Calculated properties

Crystal & Theory & Remark & Result \\
\hline
TiRe(100)/PdTe(10-11) interface & r2SCAN+rVV10 & - & interface separation energy 3.22 J m-2; shortest interatomic distance across the interface 2.68 angstrom; ΔΦ (film relative to the substrate) -0.12 eV \\
AlP(110)/AgGaS$_{2}$(110) interface, lattice match 2 & r2SCAN+rVV10 & - & interface separation work (W$_{sep}$) 0.96 J m-2; shortest interatomic distance across the interface 2.19 angstrom; interface dipole -0.14 eV \\
Nd(0001)/CoSi(100) interface & r2SCAN+rVV10 & - & interface separation energy 3.39 J m-2; shortest interatomic distance across the interface 2.62 angstrom; ΔΦ (film relative to the substrate) -1.28 eV \\
Ge(100)/BaAgP(10-10) interface & r2SCAN+rVV10 & - & interface separation energy 1.29 J m-2; shortest interatomic distance across the interface 2.37 angstrom; interface dipole 0.91 eV \\
Au(001) on Sr-ended SrSnO3(010) (orthorhombic perovskite structure) & r2SCAN+rVV10 & this method failed a lab check: a work of adhesion's change between two substrates & work of interfacial separation per unit area 0.80 J m-2; work of adhesion (capped at twice the metal surface energy) 0.80 J m-2; wetting angle 115 degrees \\
P4/mbm Nb3Si2(100) on I4/mcm Fe2B(101) & r2SCAN+rVV10 & - & interface separation energy 3.94 J m-2; shortest interatomic distance across the interface 2.04 angstrom; ΔΦ (film relative to the substrate) -0.71 eV \\
TiW(110) [bcc (110)]/HgCdO$_{2}$(100) interface & r2SCAN+rVV10 & this method failed a lab check: work of separation & interface separation energy 4.66 J m-2 \\
Al(111)/Cs$_{2}$O(0001) interface & r2SCAN+rVV10 & this method failed a lab check: work of separation & interface separation energy 0.42 J m-2 \\
Nb(110)–MgO(001) interface & r2SCAN+rVV10 & this method failed a lab check: a work of adhesion's change between two substrates & work of interfacial separation per unit area 0.83 J m-2; work of adhesion (capped at twice the metal surface energy) 0.83 J m-2; wetting angle 132 degrees \\
Cu(111)–SrHfO$_{3}$(001) interface & r2SCAN+rVV10 & this method failed a lab check: a work of adhesion's change between two substrates & work of interfacial separation per unit area 1.17 J m-2; work of adhesion (capped at twice the metal surface energy) 1.17 J m-2; wetting angle 112 degrees \\
Na(110)–Ti-terminated Ti$_{2}$AlN(0001) interface & r2SCAN+rVV10 & - & work of interfacial separation per unit area 1.41 J m-2; work of adhesion (capped at twice the metal surface energy) 0.53 J m-2; wetting angle 0 degrees; interfacial distance 2.85 angstrom \\
Sn$_{2}$S$_{3}$(001)/GeSb$_{2}$Te$_{4}$(0001) interface & r2SCAN+rVV10 & - & interface separation energy 0.25 J m-2; shortest interatomic distance across the interface 3.55 angstrom; interface dipole 0.20 eV \\
Ti$_{2}$AlC(0001)/Cu$_{2}$ZnSiTe$_{4}$(103) interface & r2SCAN+rVV10 & this method failed a lab check: work of separation & interface separation energy 2.88 J m-2 \\
Ni(111)–Pd-terminated PdCoO$_{2}$(0001) interface & r2SCAN+rVV10 & - & work of interfacial separation per unit area 4.32 J m-2; work of adhesion (capped at twice the metal surface energy) 4.32 J m-2; wetting angle 42 degrees; interfacial distance 2.16 angstrom \\
Ir(111) on ZrO2(210) (polar orthorhombic hafnia structure) & r2SCAN+rVV10 & this method failed a lab check: a work of adhesion's change between two substrates & work of interfacial separation per unit area 1.25 J m-2; work of adhesion (capped at twice the metal surface energy) 1.25 J m-2; wetting angle 125 degrees \\
Ta(100)/Cu$_{3}$PSe$_{4}$(110) interface & r2SCAN+rVV10 & this method failed a lab check: work of separation & interface separation energy 3.61 J m-2 \\
Im-3m W(110) on C2/m GaTe(20-1) & r2SCAN+rVV10 & this method failed a lab check: work of separation & interface separation energy 1.52 J m-2 \\
Cu(001)–Sc$_{2}$Si$_{2}$O$_{7}$(110) interface & r2SCAN+rVV10 & this method failed a lab check: a work of adhesion's change between two substrates & work of interfacial separation per unit area 0.79 J m-2; work of adhesion (capped at twice the metal surface energy) 0.79 J m-2; wetting angle 127 degrees \\
Gd$_{2}$BiO$_{2}$(101)/ScAl$_{3}$(110) interface & r2SCAN+rVV10 & - & interface separation energy 1.41 J m-2; shortest interatomic distance across the interface 1.87 angstrom; ΔΦ (film relative to the substrate) 0.46 eV \\
TiTc(100)/Mg$_{3}$NF$_{3}$(100) interface & r2SCAN+rVV10 & this method failed a lab check: work of separation & interface separation energy 2.15 J m-2 \\
hexagonal MoS$_{2}$(0001)/CuInTe$_{2}$(103) interface & r2SCAN+rVV10 & - & interface separation energy 0.26 J m-2; shortest interatomic distance across the interface 2.25 angstrom; interface dipole -0.08 eV \\
Hf$_{5}$Si$_{3}$(0001)/CaF$_{2}$(111) interface & r2SCAN+rVV10 & this method failed a lab check: work of separation & interface separation energy 0.91 J m-2 \\
Ta(110) on TiAl-ended Ti3AlC(111) (antiperovskite structure) & r2SCAN+rVV10 & - & work of interfacial separation per unit area 4.79 J m-2; work of adhesion (capped at twice the metal surface energy) 4.79 J m-2; wetting angle 48 degrees; interfacial distance 2.30 angstrom \\
Fm-3m Al(111) on C2/m CoGe(100) & r2SCAN+rVV10 & - & interface separation energy 2.73 J m-2; shortest interatomic distance across the interface 2.43 angstrom; ΔΦ (film relative to the substrate) -0.67 eV \\
Ni$_{3}$Si(111)/ilmenite-type CaSnO$_{3}$(0001) interface & r2SCAN+rVV10 & this method failed a lab check: work of separation & interface separation energy 0.56 J m-2 \\
HgPSe$_{3}$ homobilayer & r2SCAN+rVV10 & this method failed a lab check: work of separation & separation work 0.277 J m-2 \\
LaCuOSe(102)/La$_{2}$SiO$_{5}$(10-1) interface & r2SCAN+rVV10 & - & interface separation energy 0.97 J m-2; shortest interatomic distance across the interface 2.16 angstrom; interface dipole 0.17 eV \\
TiN(100)/Co$_{2}$AlSi$_{2}$(11-20) interface & r2SCAN+rVV10 & - & interface separation energy 1.68 J m-2; shortest interatomic distance across the interface 1.94 angstrom; ΔΦ (film relative to the substrate) -2.13 eV \\
R-3m Ba2NF(10-14) on Ibam SiS2(010) & r2SCAN+rVV10 & - & interface separation energy 0.33 J m-2; shortest interatomic distance across the interface 3.44 angstrom; interface dipole -1.21 eV \\
SrSb$_{2}$O$_{6}$(11-20)/rhombohedral MoS$_{2}$(0001) interface & r2SCAN+rVV10 & - & interface separation energy 0.34 J m-2; shortest interatomic distance across the interface 2.86 angstrom; interface dipole 0.29 eV \\
Tm$_{2}$O$_{2}$S(0001)/cubic ZrO$_{2}$(111) interface & r2SCAN+rVV10 & - & interface separation energy 2.39 J m-2; shortest interatomic distance across the interface 2.22 angstrom; interface dipole -0.85 eV \\
K$_{2}$S(110)/cubic LaAlO$_{3}$(110) interface & r2SCAN+rVV10 & - & interface separation energy 0.86 J m-2; shortest interatomic distance across the interface 2.70 angstrom; interface dipole -1.44 eV \\